First-principles data

With DFT-r2SCAN, we obtain for the AgCu3 (100) surface (space group P4/nmm) (4.1 Å film) a nearest-neighbor distance averaged over all atoms of 2.507 angstrom, a height difference between the highest and lowest nuclei in the film of 2.993 angstrom and a shortest interatomic distance of 2.420 angstrom.